Simulation summary

Formula & Case & Method & Remark & Result \\
\hline
rutile-phase TiO$_{2}$ containing 1 Sc and 1 V in place of Ti atoms per 16 formula units & most stable configuration found, cell and ions fully relaxed, Cm symmetry & DFT-PBEsol & not checked against measurements & min. optical phonon freq. at Γ (48 atoms/cell, no NAC) 53 cm^-1; max. optical phonon freq. at Γ (48-atom cell, no NAC) 817 cm^-1 \\
one H trapped in an O vacancy in amorphous In$_{2}$O$_{3}$ & site-averaged & HSE06 + transition-state theory with r²SCAN prefactors & a learned potential made the glass; not checked against measurements; in r2SCAN it would probably ionise first at some sites & log10 of the jump rate in Hz at 400 °C, lowest-barrier H hop between metal neighbours, charge state +1 0.2 \\